Computed values

Crystal; Space group; Case; Functional; Result
AgIrSc2; P4/mmm, tetragonal; -; PBEsol; "mean density of states in a window of roughly ±0.2 eV centred on EF 0.619 states/eV per atom; avg. Fermi velocity vF 4.892 10⁵ m/s; Voigt–Reuss–Hill shear modulus 50.14 GPa; Young's modulus (Voigt–Reuss–Hill average) 133.8 GPa; elastic constant C11 222.0 GPa; elastic constant C12 80.74 GPa"
GaNiP; F-43m, cubic; on the lattice of NiAlP; MS2; "mean density of states in a window of roughly ±0.2 eV centred on EF 0.268 states/eV per atom; avg. Fermi velocity vF 5.859 10⁵ m/s; maximum spin magnetic moment on a single atom 0.000 Bohr magnetons"
Zn2Cu2LaB; P4/mmm, tetragonal; -; r2SCAN; "mean density of states in a window of roughly ±0.2 eV centred on EF 0.552 states/eV per atom; orientationally averaged unscreened plasma frequency 4.086 eV; unscreened plasma energy in the basal plane 4.587 eV; (ρλ)_avg over directions 13.64 10⁻¹⁶ Ω m²; resistivity–mean free path product in the basal plane 11.27 10⁻¹⁶ Ω m²"
SbSO; I4/mmm, tetragonal; +1% uniaxial strain along [110]; AM05; "mean density of states in a window of roughly ±0.2 eV centred on EF 0.115 states/eV per atom; E_strain 1.104 meV atom⁻¹; tension-positive uniaxial stress 1.815 GPa"
SnGe3; P3m1; -1% uniaxial strain along [11-20]; r2SCAN+D3(BJ); mean density of states in a window of roughly ±0.2 eV centred on EF 0.047 states/eV per atom
LuLaCa2; P4mm, tetragonal; -; LDA; "mean density of states in a window of roughly ±0.2 eV centred on EF 1.222 states/eV per atom; avg. Fermi velocity vF 1.780 10⁵ m/s"
SrNiCuGa; R3m; -; PBEsol; "mean density of states in a window of roughly ±0.2 eV centred on EF 0.533 states/eV per atom; avg. Fermi velocity vF 5.532 10⁵ m/s"
WTa3Ti2C3; P3m1, trigonal; -; PBEsol; mean density of states in a window of roughly ±0.2 eV centred on EF 0.650 states/eV per atom
ZnLiGe; F-43m, cubic; -; PBEsol; "mean density of states in a window of roughly ±0.2 eV centred on EF 0.353 states/eV per atom; avg. Fermi velocity vF 10.85 10⁵ m/s; Voigt–Reuss–Hill shear modulus 5.05 GPa; Young's modulus (Voigt–Reuss–Hill average) 14.65 GPa; elastic constant C11 55.19 GPa; elastic constant C12 47.38 GPa"
Pt3WMg2; P4/mmm, tetragonal; -; SOGGA; mean density of states in a window of roughly ±0.2 eV centred on EF 0.364 states/eV per atom
V6RuMo; Amm2; -; rSCAN; mean density of states in a window of roughly ±0.2 eV centred on EF 1.018 states/eV per atom
TaSn2S3Te3; P3m1, trigonal; -; rVV10; "mean density of states in a window of roughly ±0.2 eV centred on EF 0.590 states/eV per atom; Voigt–Reuss–Hill shear modulus 13.75 GPa; Young's modulus (Voigt–Reuss–Hill average) 36.48 GPa; elastic constant C11 73.24 GPa; elastic constant C12 33.38 GPa; elastic constant C13 19.24 GPa"